electron-induced heterolytic cleavage SiOF(OH) → SiO(OH)⁺ + F⁻ in the gas phase | r²SCAN-D4//ωB97X-D3(BJ) (remark: not checked against measurements) | thermochemical threshold energy at 0 K 12.16 eV
the gas-phase ion-pair formation e⁻ + i-C3F7CN → i-C3F7⁺ + CN⁻ + e⁻, parent molecule: heptafluoroisobutyronitrile | B2GP-PLYP-D3(BJ)//ωB97X-D3(BJ) (remark: not checked against measurements) | thermochemical threshold energy at 0 K 10.84 eV
gas-phase ion-pair formation e⁻ + BH3(PMe3) → BH2(PMe3)⁺ + H⁻ + e⁻ | CCSD(T)//ωB97X-D3(BJ) (remark: not checked against measurements) | thermochemical threshold energy at 0 K 9.01 eV
the gas-phase dissociative electron attachment e⁻ + BCl2(NCO) → BCl2 + NCO⁻ | CCSD(T)//ωB97X-D3(BJ) (remark: not checked against measurements) | thermochemical threshold energy at 0 K 2.09 eV
gas-phase dissociative ionization e⁻ + TiCpMe2 → TiMe2 + Cp⁺ + 2 e⁻ | CCSD(T)//ωB97X-D3(BJ) (remark: not checked against measurements) | thermochemical threshold energy at 0 K 12.83 eV
the gas-phase dissociative ionization e⁻ + NH2I → NH2⁺ + I + 2 e⁻ | r²SCAN-D4//ωB97X-D3(BJ) (remark: not checked against measurements) | thermochemical threshold energy at 0 K 12.79 eV
the gas-phase dissociative electron attachment e⁻ + GeCl3I → GeCl3 + I⁻ | r²SCAN-D4//ωB97X-D3(BJ) (remark: not checked against measurements) | thermochemical threshold energy at 0 K -0.57 eV
the gas-phase dissociative electron attachment e⁻ + Ru(OH)4 → Ru(OH)3 + OH⁻ | r²SCAN-D4//ωB97X-D3(BJ) (remark: not checked against measurements) | thermochemical threshold energy at 0 K 1.38 eV
gas-phase dissociative electron attachment e⁻ + AlMe2(OEt) → AlMe(OEt) + CH3⁻ | CCSD(T)//ωB97X-D3(BJ) (remark: not checked against measurements) | thermochemical threshold energy at 0 K 3.47 eV
gas-phase dissociative ionization e⁻ + ZrCl2(OMe) → ZrCl2 + OCH3⁺ (rearranged) + 2 e⁻ | r²SCAN-D4//ωB97X-D3(BJ) (remark: not checked against measurements) | thermochemical threshold energy at 0 K 12.53 eV
the gas-phase ion-pair formation e⁻ + B(SiH3)Cl2 → B(SiH3)Cl⁺ + Cl⁻ + e⁻ | CCSD(T)//ωB97X-D3(BJ) (remark: not checked against measurements) | thermochemical threshold energy at 0 K 8.33 eV
the gas-phase ion-pair formation e⁻ + SnMe(OH) → SnMe⁺ + OH⁻ + e⁻ | r²SCAN-D4//ωB97X-D3(BJ) (remark: not checked against measurements) | thermochemical threshold energy at 0 K 9.14 eV
gas-phase dissociative ionization e⁻ + GeMe(OMe)2 → Ge(OMe)2⁺ (rearranged) + CH3 + 2 e⁻ | B2GP-PLYP-D3(BJ)//ωB97X-D3(BJ) (remark: not checked against measurements) | thermochemical threshold energy at 0 K 9.83 eV
the gas-phase dissociative electron attachment e⁻ + AlCl3(NHMe2) → AlCl2(NHMe2)⁻ + Cl | CCSD(T)//ωB97X-D3(BJ) (remark: not checked against measurements) | thermochemical threshold energy at 0 K 4.09 eV
dissociative attachment process e + VH₄ → H⁻ + VH₃ in the gas phase | ωB97M-V//ωB97X-D3(BJ) (remark: not checked against measurements) | thermochemical threshold energy at 0 K 0.86 eV
the gas-phase ion-pair formation e⁻ + GeH3F → GeH3⁺ + F⁻ + e⁻ | B2GP-PLYP-D3(BJ)//ωB97X-D3(BJ) (remark: not checked against measurements) | thermochemical threshold energy at 0 K 9.90 eV
electron-induced heterolytic cleavage SeO(OH) → Se(OH)⁺ + O⁻ in the gas phase | r²SCAN-D4//ωB97X-D3(BJ) (remark: not checked against measurements) | thermochemical threshold energy at 0 K 11.93 eV
dissociative attachment process e + GaHF → H⁻ + GaF in the gas phase | PBE0-D3(BJ)//ωB97X-D3(BJ) (remark: not checked against measurements) | thermochemical threshold energy at 0 K 0.27 eV
gas-phase dissociative ionization e⁻ + AlHEt → AlH⁺ + C2H5 + 2 e⁻ | B2GP-PLYP-D3(BJ)//ωB97X-D3(BJ) (remark: not checked against measurements) | thermochemical threshold energy at 0 K 9.82 eV
F⁺ fragment ion production via e⁻ + HfF₃ → HfF₂ + F⁺ + 2e⁻ in the gas phase | PBE0-D3(BJ)//ωB97X-D3(BJ) (remark: not checked against measurements; the spin-orbit correction may lower a closed shell slightly too much) | thermochemical threshold energy at 0 K 24.18 eV
gas-phase dissociative ionization e⁻ + Ru(PMe3) → Ru + PMe3⁺ + 2 e⁻ | ωB97M-V//ωB97X-D3(BJ) (remark: not checked against measurements; an atom's spin-orbit lowering may be too small) | thermochemical threshold energy at 0 K 9.41 eV
gas-phase ion-pair formation e⁻ + GeCp(OH) → Ge(OH)⁺ + Cp⁻ + e⁻ | B2GP-PLYP-D3(BJ)//ωB97X-D3(BJ) (remark: not checked against measurements) | thermochemical threshold energy at 0 K 7.90 eV
gas-phase electron-impact dissociative ionization e + TiClI → TiI⁺ + Cl + 2e | ωB97M-V//ωB97X-D3(BJ) (remark: not checked against measurements) | thermochemical threshold energy at 0 K 11.83 eV
gas-phase dissociative electron attachment e⁻ + As(NMe2)3 → As(NMe2)2⁻ + NMe2 | ωB97M-V//ωB97X-D3(BJ) (remark: not checked against measurements) | thermochemical threshold energy at 0 K 1.57 eV
dissociative attachment process e + TiH₂F₂ → F⁻ + TiH₂F in the gas phase | B2GP-PLYP-D3(BJ)//ωB97X-D3(BJ) (remark: not checked against measurements) | thermochemical threshold energy at 0 K 2.73 eV
gas-phase dissociative ionization e⁻ + SnH3(SMe) → SnH3 + SMe⁺ + 2 e⁻ | ωB97M-V//ωB97X-D3(BJ) (remark: not checked against measurements) | thermochemical threshold energy at 0 K 12.08 eV
the gas-phase dissociative electron attachment e⁻ + GaMe2(Me-amd) → GaMe(Me-amd)⁻ + CH3, Me-amd: N,N'-dimethylacetamidinato | B2GP-PLYP-D3(BJ)//ωB97X-D3(BJ) (remark: not checked against measurements) | thermochemical threshold energy at 0 K 2.52 eV
the gas-phase dissociative electron attachment e⁻ + GeH(NH2) → Ge(NH2)⁻ + H | r²SCAN-D4//ωB97X-D3(BJ) (remark: not checked against measurements) | thermochemical threshold energy at 0 K 2.51 eV
gas-phase dissociative ionization e⁻ + C5F12 → n-C4F9 + CF3⁺ + 2 e⁻, parent molecule: perfluoropentane | r²SCAN-D4//ωB97X-D3(BJ) | thermochemical threshold energy at 0 K 12.64 eV
the gas-phase ion-pair formation e⁻ + SnCl(OH)2 → Sn(OH)2⁺ + Cl⁻ + e⁻ | PBE0-D3(BJ)//ωB97X-D3(BJ) (remark: not checked against measurements) | thermochemical threshold energy at 0 K 7.73 eV
the gas-phase dissociative electron attachment e⁻ + RhFCl2 → RhFCl⁻ + Cl | PBE0-D3(BJ)//ωB97X-D3(BJ) (remark: not checked against measurements) | thermochemical threshold energy at 0 K -0.68 eV
electron ionization of gaseous GaF₂(NH₂) with neutral loss of GaF₂ to leave NH₂⁺ and 2 free electrons | PBE0-D3(BJ)//ωB97X-D3(BJ) (remark: not checked against measurements) | thermochemical threshold energy at 0 K 14.67 eV